DFT results

AlIn4N5 (C2/m, no. 12), +2% biaxial strain in the (001) plane, other dimensions held
functional: PBE+D3
remark: doubtful: the gap is so narrow that the bands may be inverted
hole mass (harmonic mean over directions): 0.628 m_e

ZnSnO3 (R32), -1.2% biaxial strain in the (0001) plane
functional: PBE
hole mass (harmonic mean over directions): 1.627 m_e
energy relative to the unstrained cell: 3.527 meV/atom
mean in-plane stress, positive in tension: -3.768 GPa

Sn2CaPbO6 (P4/mmm, no. 123)
functional: r²SCAN+rVV10
remark: doubtful
hole mass (harmonic mean over directions): 1.698 m_e

Sn3TiS8, free-standing 2D crystal, on the lattice of ZrSn3S8
functional: r2SCAN
hole mass (harmonic mean over directions): 0.371 m_e

Ti3HfO8 (Cmmm, no. 65), -1.5% biaxial strain in the (010) plane
functional: PBE
hole mass (harmonic mean over directions): 2.608 m_e
energy relative to the unstrained cell: 9.526 meV/atom
mean in-plane stress, positive in tension: -9.438 GPa

MoWS4 (P-6m2, no. 187)
functional: r²SCAN+rVV10
hole mass (harmonic mean over directions): 0.707 m_e

Pb2CdI6 (P3m1)
functional: PBEsol+D3
hole mass (harmonic mean over directions): 0.523 m_e

cubic perovskite ZrBaO3, +2.25% uniaxial strain along [001]
functional: PBEsol+SOC
remark: doubtful
hole mass (harmonic mean over directions): 1.273 m_e

β-SiC, +1.2% uniaxial strain along [001]
functional: GLLB-SC
hole mass (harmonic mean over directions): 0.467 m_e
lab value: unstrained SiC (3C, F-43m): hole mass = 0.45 m_e

Cd2Mg6S5Se3 (P3m1)
functional: PBEsol
hole mass (harmonic mean over directions): 0.432 m_e

SnGe2SiO8 (Pmmm), +2% uniaxial strain along [010]
functional: PBE
hole mass (harmonic mean over directions): 1.572 m_e
energy relative to the unstrained cell: 4.156 meV/atom
uniaxial stress, positive in tension: 6.872 GPa

TiSiN2O (P21, no. 4)
functional: r2SCAN
remark: doubtful
hole mass (harmonic mean over directions): 2.858 m_e

SnGeO4 (Pmmm, no. 47)
functional: rSCAN
hole mass (harmonic mean over directions): 1.640 m_e

SnZr2SiO8 (I-4m2, no. 119), -1% biaxial strain in the (001) plane
functional: PBE
remark: doubtful
hole mass (harmonic mean over directions): 3.323 m_e

GeSc4Te7 (P-3m1, no. 164)
functional: r²SCAN+rVV10
hole mass (harmonic mean over directions): 0.445 m_e
shear modulus (Hill average): 20.51 GPa
Young's modulus (Hill average): 50.71 GPa
elastic constant C11: 79.14 GPa
elastic constant C12: 19.49 GPa

ZnMg3O4 (Pmmm, no. 47), +1.12% shear strain between [001] and [100]
functional: PBE
hole mass (harmonic mean over directions): 1.496 m_e
energy relative to the unstrained cell: 0.263 meV/atom
shear stress: 0.763 GPa